Q: What does r2SCAN give for the (001) facet of Tl2ReCl2Br4 (No. 12) (slab thickness = 11.8 Å) (remark: not the ground state)?
A: The ionization energy is 6.12 eV.

Q: What does r2SCAN+SOC give for the (110) surface of Sc3TiIr4 (P4/mmm) (10.9 Å film) (remark: doubtful: it includes the strain energy of another functional's geometry)?
A: The surface energy is 2.02 J/m2.